Calculated properties

4H-SiC (space group P63mc), O on C's site next to Si on C's site, 4H polytype, charge 0, C1 symmetry, atom: the defect's O, with 2 Si as neighbours
functional: r²SCAN
single-atom spring constant k$_{max}$ along the stiffest direction with all other atoms clamped: 40.0 eV/Å²
on-site IFC (intermediate axis, other atoms fixed): 10.4 eV/Å²
on-site force constant along the softest direction (all other atoms fixed): 6.40 eV/Å²